TiGeO4 [I41/amd, No. 141] by DFT-r2SCAN -> cell volume per atom 10 Å³ per atom
Sn4TiZr3O12 [Pm, No. 6], (010) surface by DFT-r2SCAN -> E_surf 1.1 J/m2